DFT results

With r²SCAN+U shifted to the HSE06 gap, we obtain for triclinic RaCoP2O7 (P-1) a refractive index at 589 nm for light polarized at 13° to b of 1.68, a refractive index at 22° from [001] at a wavelength of 589 nm of 1.69 and a n (λ = 589 nm, E at 29° to a) of 1.71.

With r2SCAN, we obtain for tetragonal Ti3Au4In (P4/mmm) a resistivity × MFP, worst axis of 15.9 ×10⁻¹⁶ Ω m² and a transport spin polarization of -7 %.

Calculations on cubic LaPt4Bi (F-43m) with r2SCAN yield a formation energy of -0.70 eV per atom.

Calculations on monoclinic C4H14MgN2O10P2 (P21) with HSE06 yield a calculated band-gap energy of 5.71 eV.

With r2SCAN, we obtain for monoclinic Sr2Cu5F14 (C2/c) a Pugh's ductility index (B/G) of 5.50, a speed of longitudinal sound waves of 4.17 km/s, a v_t of 1.59 km/s, a mean sound speed of 1.81 km/s, a Debye temperature of 233 K and a κ_L,min of 0.77 W/m-K.

Calculations on tetragonal ordered Au2Ga0.5Al0.5 (P4/mmm) with r2SCAN yield an average interband dielectric loss factor ε″ over the 800–2500 nm band of 40.

With r2SCAN, we obtain for hexagonal Mg7Ga (P-6m2) an average QTAIM charge of Ga of -2.77 e.

With r2SCAN, we obtain for BaMgAg4In2 (R-3m) a Ba 5d PDOS at E_F (states/eV/Ba atom) of 0.88, an Ag 4d PDOS at E_F (states/eV/Ag atom) of 0.053, an In 5s PDOS at E_F (states/eV/In atom) of 0.065 and an In 5p PDOS at E_F (states/eV/In atom) of 0.81.

Calculations on tetragonal triiron silicide (I4/mmm) with r2SCAN yield a volume-specific absorption cross-section σ_abs/V of a small sphere in H₂O (400–700 nm) of 16 μm²/μm³ and a volume-specific absorption cross-section σ_abs/V of a small sphere in H₂O (700–1350 nm) of 3.7 μm²/μm³.

With r2SCAN, we obtain for tetragonal La2Cu4Al3Sn (P-4m2) an electric field gradient V_zz at La of 5.61 ×10²¹ V/m², an asymmetry parameter η of the La EFG tensor of 0.60, a magnitude of C_Q(La) of 28.0 MHz, a maximum lanthanum nuclear quadrupole resonance (NQR) frequency of 5.77 MHz, an electric field gradient V_zz at Sn of -12.1 ×10²¹ V/m² and an asymmetry parameter η of the Sn EFG tensor of 0.00.

With r²SCAN+rVV10, we obtain for monoclinic C7H3F3O2 (P21/c) a distance to the convex hull of 266 meV/atom, a crystal binding energy relative to isolated atoms of 5.30 eV per atom and a volumetric mass density of 1.94 g/cm^3.

Calculations on TlCeMgCl6 (P-31c) with HSE06 yield a magnitude of the largest Ce magnetic moment within atomic spheres of 0.98 Bohr magnetons.

With r²SCAN+U shifted to the HSE06 gap, we obtain for orthorhombic ZnNiGeO4 (Cmcm) an index of refraction along a at a wavelength of 589 nm of 1.93, a refractive index n_b at 589 nm of 1.98 and an index of refraction for c-polarized light (589 nm) of 1.96.

Calculations on orthorhombic Mg2Ag3Zn3 (Pmmm) with r2SCAN yield a plasma frequency of 8.06 eV, a Fermi-surface rms average of v_F of 12.9 ×10⁵ m/s, a product of electrical resistivity ρ and carrier mean free path λ of 10.2 ×10⁻¹⁶ Ω m², a ħω_p,min of 7.74 eV, a largest principal value of ω_p of 8.27 eV and a resistivity scaling figure of merit ρλ for the best axis of 9.61 ×10⁻¹⁶ Ω m².

With r2SCAN, we obtain for orthorhombic CaAu (Pnma) an elastic constant C11 of 65.3 GPa, an elastic constant C12 of 45.8 GPa, an elastic constant C13 of 35.8 GPa, an elastic constant C22 of 85.0 GPa, an elastic constant C23 of 47.4 GPa and an elastic constant C33 of 85.2 GPa.

With r2SCAN, we obtain for LaZn2P2 (P-3m1) an Im ε_inter at ħω = 0.5 eV of 3.3, an Im ε_inter at ħω = 0.75 eV of 3.1, an Im ε_inter at ħω = 1 eV of 3.1, an Im ε_inter at ħω = 1.25 eV of 13, an Im ε_inter at ħω = 1.5 eV of 9.6 and an Im ε_inter at ħω = 2 eV of 6.0.